Q: What does r2SCAN+rVV10 give for a single Pd adatom on W(100) (remark: the slab's magnetism may be an artefact)?
A: The d(ad–W), shortest, most stable site is 2.62 Å, the height above the topmost atom of the clean surface at the most stable adsorption site is 1.51 Å, the Bader charge at the most stable site is -0.68 e and the absolute Hirshfeld spin moment of the adatom at its most stable site is 0.00 μB.

Task: estimate the r2SCAN result for a Zn atom (bonded to 5 O; 3.24 Å from the defect) at interstitial H (charge -1; as a hydroxyl; nearest metals Ga at 2.4 Å, In at 2.6 Å, In at 2.7 Å, In at 2.7 Å and In at 3.2 Å) in amorphous In-Ga-Zn oxide (In:Ga:Zn = 10:1:1) (remark: such values missed their lab check; a learned potential made the glass; metals trap two of the electrons, and in HSE06 such forms are almost never as stable as charge +1; includes a lasting rearrangement of the glass).
Answer: C_Q(⁶⁷Zn) 32.8 MHz and asymmetry parameter of the nuclear quadrupole interaction 0.01